Simulation summary

With r2SCAN meta-GGA, we obtain for Al2SiTe (space group I-42d, #122) (elements: Al and Te) a ΔE for the lowest-energy Al↔Te site swap of 3.38 eV.